Simulation summary

[r2SCAN+rVV10] Ga4SeS3 (Cm): calculated band gap = 1.81 eV